{"formula": "diamond cubic Si", "sg": "Fd-3m", "case": "interstitial Pt, charge +1, spin 1/2, about C2h symmetry, nucleus: Si with 4 Si at 2.34 to 2.36 Å, 2.34 Å from the atom with the most spin, mean of 2 alike", "xc": "PBEsol on HSE06 geometries", "remark": "probably depends on the cell's size; the isotropic part lacks core polarization", "²⁹Si isotropic hyperfine coupling constant [MHz]": 1.55, "anisotropic part b of the silicon-29 hyperfine interaction (where A∥ = a + 2b) [MHz]": -1.02}